## AgAuCl4 in C2/c
r2SCAN results
largest principal effective mass of holes: 3.81 mₑ
energy separation between the highest and second-highest valence bands at the VBM k-point: 0.22 eV
minimum energy separation to the next conduction band for states near the CBM: 0.25 eV
closest approach in energy of the top valence band to the next lower band around the VBM: 0.12 eV
limited DOS mass of electrons calculated with r2SCAN: 1.19 mₑ

## RhTeI in C2/m
r2SCAN+rVV10 results
mass per unit volume: 7.09 g/cc
energy above the convex hull of competing phases: -12 meV/atom
E_coh: 3.68 eV/atom

## In2SiS3 in P-1
r2SCAN+rVV10 results
mass per unit volume: 3.91 g/cc
energy above the convex hull of competing phases: 89 meV/atom
E_coh: 3.79 eV/atom

## GaAlI2Cl2 in Fmm2
HSE06 results
calculated minimum direct band gap: 4.37 eV

## CsBr3F in P4/mmm
r2SCAN, from the optical spectrum results
free-carrier plasma frequency ω_p: 3.42 eV

## TlLuSe2 in R-3m
r2SCAN results
net magnetization: 0.00 μB/atom

## ScSBr in Pmmn
G0W0@r2SCAN, before the exciton results
calculated QP gap E_g (G₀W₀, no e–h interaction): 3.90 eV

## Ti4NbC4N in R-3m
r2SCAN results
E_form: -1.13 eV/atom

## Li(NH3)Cl in Cmc2_1
vdW-DF-cx results
net magnetization: 0.00 μB/atom

## Zr2Pt2InSb in P-4m2
r2SCAN, averaged at 300 K results
average effective mass of holes: 0.38 mₑ

## Na2Al2O(BO3)2 in P-31c
r2SCAN results
E_form: -2.77 eV/atom

## MgPd2Ag in P4/mmm
r2SCAN results
volume per atom: 15.8 A^3/atom

## Sc2BN in Cmcm
r2SCAN results
E_form: -1.37 eV/atom

## CaHg2B6O12 in P-1
HSE06 results
net magnetization: 0.00 μB/atom

## CsZrBrCl6 in P-1
r2SCAN results
net magnetization: 0.00 μB/atom

## ICl3 in P-1
r2SCAN results
optical dielectric constant calculated with r2SCAN: 4.21